| Crystal | Symmetry | Functional | Electron-phonon resistivity at 300 K (SOC included) [μΩ cm] | Conduction-electron mean free path at 300 K with spin-orbit effects included [nm] |
|---|---|---|---|---|
| Ru3ZrC | Pm-3m, #221 | phonons alone in PBEsol, at 300 K, with spin-orbit coupling | 10.35 | 20.8 |
| ScHfGe4 | Amm2 | phonons alone in PBEsol, at 300 K, with spin-orbit coupling | 17.02 | 11.7 |
| Mo3Nb | Fm-3m, #225 | phonons alone in PBEsol, at 300 K, with spin-orbit coupling | 5.76 | 13.9 |